Simulation summary

α-cristobalite SiO2(101) with 4.9 single silanols per nm², intact adsorbed AlMe2F, coverage 0.61 per nm²
functional: r2SCAN on r2SCAN+rVV10 geometries
adsorption-induced vacuum level shift ΔE$_{vac}$ (relative to the surface without adsorbate): 0.11 eV